Computed values

Calculations on a surface Cu atom (bonded to O, and to N of the adsorbate; 0.4 Å below the adsorbate-free surface's top heavy atom; one of 2 alike) beside intact adsorbed HfCp(NMe2)3 on clean (111) surface of Cu2O (at a coverage of 0.81/nm²) with PBEsol ΔSCF on r2SCAN+rVV10 geometries (remark: its lab check passed, but had no case like this; another termination may be more stable; the surface is metastable, as it has a lower form; partly dissociated, with a bond stretched by over 18%; its calibration, in a metal, may not carry over; less sure for a transition metal in a compound) yield a binding energy Eb of the copper 2p3/2 level with respect to the vacuum level of the surface without adsorbates (calibrated to one measured line) of 937.58 eV. Calculations on a surface Cu atom (bonded to 9 Cu, and to C of the adsorbate; 0.1 Å above the adsorbate-free surface's top heavy atom) beside reacted LaCp3 (split into C10H10La (on Cu) and C5H5 (on Cu)) on clean Cu(111) surface (at a coverage of 1.14/nm²) with PBEsol ΔSCF on r2SCAN+rVV10 geometries (remark: its lab check passed, but had no case like this; other products may be lower) yield a binding energy of the Cu 2p3/2 photoemission line (zero at the Fermi level, calibrated using one measured line) of 932.75 eV and a Cu 2p3/2 relative binding energy (substrate line set to zero) of -0.06 eV.